Computed values

| Crystal | Symmetry | Theory | net magnetization [μB per atom] |
|---|---|---|---|
| Ni8Pt6Al | P-1 | r²SCAN | 0.51 |